HfWFe4 in P63mc by DFT (PBEsol) (remark: doubtful) -> density of states within about 0.4 eV of the Fermi level 1.251 states/eV per atom, spin polarisation near the Fermi level 1.80 %, largest spin moment on one atom 1.064 μB
lanthanum aluminum germanide (LaAlGe) in I41md by DFT (PBE) -> density of states within about 0.4 eV of the Fermi level 0.327 states/eV per atom